Calculated properties

We ran r²SCAN on palladium interstitial migration in tetragonal Ta (space group P42/mnm, #136) (remark: this method missed its lab check) and found that its maximum saddle-point energy along the path, referenced to the guest atom on a substitutional site is 4.57 eV.